According to r2SCAN+rVV10, the AlN(10-10)-supported Co_6 cluster (bare support) (lowest-energy structure found, unreacted with the surface) (remark: this method missed its lab check; a larger cell may hold a lower, longer shape; the flat form isn't level; the reference is hcp Co, though this method puts fcc lower) has an E/atom above the bulk metal of 1.31 eV.
At the r2SCAN+rVV10 level, Ru_5 on hydroxylated m-HfO2(-111) (2.3 terminal and 2.3 bridging OH groups per nm²) (lowest-energy structure found, unreacted with the surface) (remark: this method missed its lab check; rests on an intact structure that is metastable against reacting with the surface) shows an E/atom above the bulk metal of 2.67 eV, a binding energy per atom relative to free atoms (positive = bound) of 4.00 eV and a fragmentation energy into adsorbed clusters of 3 and 2 atoms of 3.44 eV.
According to rev-vdW-DF2, a 3-atom Ti cluster on bare Ge(100), with buckled dimers (p(2×2)) (lowest form found, including any reaction with the surface) (remark: the same calculation in r2SCAN+rVV10 missed its lab check; an atom lies within the surface; it reacts with the surface, and a lower structure may well be missing) has an E/atom above the bulk metal of 0.00 eV and a binding energy per atom relative to free atoms (positive = bound) of 5.38 eV.
At the GGA-PBEsol level, the RuO2(110)-supported Ni_3 cluster (bare support) (lowest-energy structure found, unreacted with the surface) (remark: the same calculation in r2SCAN+rVV10 missed its lab check; rests on an intact structure that is metastable against reacting with the surface; the slab's magnetism may be an artefact) shows an E/atom above the bulk metal of 1.23 eV and a binding energy per atom relative to free atoms (positive = bound) of 4.23 eV.